Crystal	System	Method	Remark	Result
dissociation of adsorbed CH$_{2}$CHCH$_{2}$ into adsorbed CH$_{2}$CHCH and adsorbed H on the Si-terminated (011) surface of MnP-type RhSi (b < a < c setting) precovered with 6.3 Cl per nm²	surface cell area 1.58 nm²	optB88-vdW//rev-vdW-DF2	the same calculation in rev-vdW-DF2 missed its lab check on clean surfaces' barriers; the barrier may be too low, as DFT didn't follow the whole path	barrier height from the adsorbed reactant to the transition state 1.15 eV; E$_{a}$ of the reverse step, with the products adsorbed apart as the reference 1.16 eV; transition-state destabilization relative to the clean surface, both energies referenced to the gas (positive = less stable) 0.82 eV
the reaction CHNH* → CNH* + H* on Pt(111)	-	optB88-vdW//rev-vdW-DF2	the same calculation in rev-vdW-DF2 missed its lab check	barrier height from the adsorbed reactant to the transition state 1.11 eV